crystal	symmetry	functional	volume [Å³ per atom]
CoPaRe	Imma, no. 74	DFT (r2SCAN)	17
ordered Tl2Cd0.75Zn2.25Te4	P2, no. 3	DFT (r2SCAN)	30